Simulation summary

| Crystal | Space group | System | Method | Volume per atom [Å3/atom] |
|---|---|---|---|---|
| Nb<sub>2</sub>V<sub>9</sub> | C2/m, #12 | at 12 GPa | PBEsol | 13.1 |
| AgAuMo<sub>16</sub> | C2/m, #12 | +1.6% uniaxial strain along [100] | r2SCAN | 16.0 |